Formula	Case	Functional	Remark	Smallest bonded Ir–Ir distance [Å]	Longest Ir–Ir bond length [Å]	r(Ir_surf–N_ads) [Å]
(2×2) phase of fcc-site O on Ir(111) at 1/4 ML coverage	surface Ir atom (bonded to 9 Ir, and to N of the adsorbate; 1.1 Å below the adsorbate-free surface's top heavy atom) beside intact adsorbed NF3, at a coverage of 0.98/nm²	r2SCAN+rVV10	at best metastable, as a reacted form is lower	2.73	2.80	2.07